Compound	System	Functional	Remark	Core-level Si 2p3/2 binding energy (from the vacuum level of the adsorbate-free surface, calibrated to one measured line) [eV]	Core-level Si 2p3/2 binding-energy shift (relative to the substrate's own line) [eV]	Initial-state part of the Si 2p3/2 shift (relative to the substrate's own line) [eV]	Final-state (screening) part of the Si 2p3/2 shift (relative to the substrate's own line) [eV]
beta-Si3N4 (10-10) (clean surface)	surface Si atom (bonded to 4 N; 0.6 Å below the adsorbate-free surface's top heavy atom; one of 3 alike) beside intact adsorbed HNMe2, coverage = 0.76/nm2	r2SCAN ΔSCF on r2SCAN+rVV10 geometries	its lab check passed, but had no case like this; a bond of the surface opens	108.24	0.85	0.95	-0.10
bare Si0.5Ge0.5(100), with buckled dimers (p(2×2))	Si atom (bonded to 3 Cl and Si, and to Ge of the surface) of intact adsorbed Si2Cl6, coverage 0.82 per nm²	r2SCAN ΔSCF on r2SCAN+rVV10 geometries	its lab check passed, but had no case like this; one random arrangement of the alloy; at best metastable, as a reacted form is lower	106.71	2.50	1.91	0.59